Calculations on a Zn atom (neighbours O at 1.93, 1.99, 2.00 and 2.04 Å; H at 1.82 Å; nearest metal Zn at 2.86 Å; 1.82 Å from the defect) at interstitial H (charge 0; as H on metal; nearest metals Zn at 1.7 Å, Zn at 1.8 Å, Zn at 2.1 Å, Zn at 3.0 Å and Zn at 3.1 Å) in a-InZnO (In:Zn = 1:5) with LAK on r2SCAN geometries (remark: a learned potential made the glass; the structure isn't a minimum in HSE06; the isotropic part lacks core polarization; this form is never the stable one in HSE06) yield a Fermi contact term a_iso for ⁶⁷Zn of -41.6 MHz, a principal value of A(⁶⁷Zn) with the smallest magnitude of -27.6 MHz, an intermediate-magnitude principal value of the ⁶⁷Zn hyperfine tensor of -40.0 MHz and a ⁶⁷Zn hyperfine coupling A_zz (largest-magnitude principal value) of -57.1 MHz.

With r2SCAN on r2SCAN+rVV10 geometries, we obtain for a surface Mo atom (bonded to 10 Mo, and to 2 C of the adsorbate; 0.1 Å above the adsorbate-free surface's top heavy atom; one of 2 alike) beside intact adsorbed HfCp2Me2 on uncovered (110) face of molybdenum (coverage 0.89 per nm²) (remark: partly dissociated, with a bond stretched by over 18%; at best metastable, as a reacted form is lower) a Bader atomic charge q(Mo) in the electronic ground state of 0.25 e and a Bader charge on core-ionised Mo, counting the hole's positive charge of -0.20 e.